Calculated properties

Mg$_{\mathrm{Si}}$-H$_{\mathrm{i}}$ in 4H-silicon carbide (P6$_3$mc) (in its lowest form at each charge) was studied in DFT-r2SCAN (remark: not checked against measurements), where its lowest principal elastic dipole moment at charge 0 (positive sign: defect expands the lattice) equals 10.2 eV, its intermediate principal elastic dipole component, charge 0 (sign convention: positive = expansive) equals 12.9 eV and its largest principal value of the elastic dipole tensor in charge state 0 (positive for lattice expansion) equals 19.0 eV.